At the PET-OMAD-S (machine-learned potential) level, tetragonal germanium(IV) oxide ((001)-plane biaxial strain: +0.5%) shows an energy relative to the unstrained cell of 0.519 meV/atom and a mean in-plane stress, positive in tension of 1.745 GPa.
At the PET-OMAD-S (machine-learned potential) level, Hf$_{2}$SrBaO$_{6}$ in P4/mmm, #123 ([001] axis strained uniaxially by +2.4%) shows an energy relative to the unstrained cell of 7.168 meV/atom and a uniaxial stress, positive in tension of 6.588 GPa.
According to MACE-MPA-0 (machine-learned potential), Mo$_2$RhPt in Pmm2 ((100)-plane biaxial strain: -0.8%) has an energy relative to the unstrained cell of 2.492 meV/atom and a mean in-plane stress, positive in tension of -3.342 GPa.
According to rigid-ion Morse (force field), BaSrTi$_2$O$_6$ (BST 50/50) in Amm2 ((001)-plane biaxial strain: +1.5%) (remark: doubtful) has an energy relative to the unstrained cell of 5.912 meV/atom and a mean in-plane stress, positive in tension of 4.961 GPa.
At the PET-OMat-S (machine-learned potential) level, Ir$_2$NiCuAl$_4$ in Cmmm (+2.4% [010] uniaxial strain, lateral dimensions fixed) shows an energy relative to the unstrained cell of 4.535 meV/atom and a uniaxial stress, positive in tension of 4.430 GPa.
According to PBEsol, ScAlN$_2$ in P4/mmm (+2% [100] uniaxial strain) has an energy relative to the unstrained cell of 4.986 meV/atom and a uniaxial stress, positive in tension of 8.368 GPa.
According to PET-OMat-S (machine-learned potential), BaNi$_2$P$_2$ in I4/mmm ((001)-plane biaxial strain: -2%) has an energy relative to the unstrained cell of 4.576 meV/atom and a mean in-plane stress, positive in tension of -2.347 GPa.
According to PBEsol, Re$_2$N$_3$F$_3$ in C2 (+1.5% [001] uniaxial strain) has an energy relative to the unstrained cell of 1.004 meV/atom and a uniaxial stress, positive in tension of 1.979 GPa.